Computed values

the gas-phase dissociative ionization e⁻ + InMe(dmp) → In(dmp)⁺ + CH3 + 2 e⁻ (dmp: 3-dimethylaminopropyl) was studied in r2SCAN-D4//ωB97X-D3(BJ) (remark: not checked against measurements), where its thermochemical threshold energy at 0 K equals 7.36 eV. Within rev-vdW-DF2, the reaction cyclo[C(C)CCHC(CC)CHCH]* → CCHC(CC)CHCHCC* on Ru(0001) precovered with 9.8 O per nm² (simulation cell of 1.02 nm² in the surface plane) (remark: not checked against measurements; the layer rearranges into a higher form than its reference, and a lower one may exist; an adsorbed state may be short-lived) is found to have a reaction energy (each species adsorbed separately) of 0.41 eV.